Computed values

formula  symmetry  case  functional  remark  result
cubic MgO2  Pa-3  -  r2SCAN meta-GGA  -  vL (polycrystal) 9.068 km/s; polycrystalline shear wave velocity 5.353 km/s; Debye temperature derived from elastic moduli 837.6 K
monoclinic Cs4Ca2TeS3  Cm  -  HSE12  -  orientationally averaged effective hole mass (harmonic average) 1.355 m₀; frequency of the highest optical mode at Γ in the computed cell 297.5 1/cm; excess enthalpy over a mechanical mixture of Ibam Cs2CaTe2 and Ibam Cs2CaS2 4.949 meV atom⁻¹
orthorhombic ZrNi5  Cmmm  +1.6% uniaxial strain along [010]  DFT-LDA  -  mean atomic volume 11.6 A^3/atom
monoclinic SrGeAs2O8  C2/m  -  DFT (PBEsol)  -  mean atomic volume 13.1 A^3/atom
Z-phase TaCrN  P4/nmm  +1.5% biaxial strain in the (001) plane  MACE-MPA-0 (machine-learned potential)  -  mean atomic volume 11.3 A^3/atom
rhombohedral Ba2PBr  R-3m  -  DFT (PBEsol)  -  Voigt–Reuss–Hill shear modulus 17.29 GPa; modulus of elasticity (Hill average) 44.03 GPa; C11 59.42 GPa; C12 19.42 GPa; C13 23.10 GPa
monoclinic NaAsH2  Cm  -  DFT (PBEsol)  without LO-TO splitting  highest phonon wavenumber at q = 0 (without LO–TO splitting) 2032 1/cm
tetragonal SrPdGe3  I4mm  -  DFT (PBEsol)  -  ρ(300 K) 18.8 μΩ·cm
rhombohedral La2Ge2Se  R-3m  -  HSE06 hybrid DFT  without LO-TO splitting  highest phonon wavenumber at q = 0 (without LO–TO splitting) 179 1/cm
GaB2N2P  I-4m2  -  SevenNet-0 (machine-learned potential)  doubtful: it relaxed to a cell whose proportions differ from the given one's by over 8%  Voigt–Reuss–Hill shear modulus 67.38 GPa; modulus of elasticity (Hill average) 178.1 GPa; C11 281.3 GPa; C12 56.54 GPa; C13 141.8 GPa; C33 267.7 GPa
Sr2Hf3O8  C2/m  -  SevenNet-l3i5 (machine-learned potential)  -  mean atomic volume 15.4 A^3/atom
orthorhombic BaPt2P4  Immm  -  HSE06 hybrid DFT  -  Debye temperature derived from elastic moduli 310.9 K